DFT results

Formula, Space group, Case, Theory, Mean outward relaxation of the nearest neighbours around the defect [Å], Greatest distance moved by any host atom [Å]
GaInN₂ (gallium indium nitride), "P3m1, trigonal", "neutral N vacancy (VN) (next to 1 Ga and 3 In), periodic cell with 36 atoms", r²SCAN, -0.081, 0.164